At the DFT-PBEsol level, the point defect Mn_Cr in chromium hafnium carbide (Cr2Hf2C3) [P-1] (1 out of 10) shows a length of lattice vector a of 3.076 Å, a lattice parameter b of 5.177 Å, a c of 5.541 Å, an average distance from the impurity site to the 4 nearest atoms of 1.948 Å and a relative variation of the volume per atom of -0.233 %.
According to DFT-PBEsol, W8Ru6CoNi [Cmmm] has a cell volume per atom of 14.1 Å³/atom.